Sn2Si3CGe4 (Cm) | r²SCAN+D3(BJ) (remark: doubtful: it includes the strain energy of another functional's geometry) | formation energy per atom: 0.25 eV atom⁻¹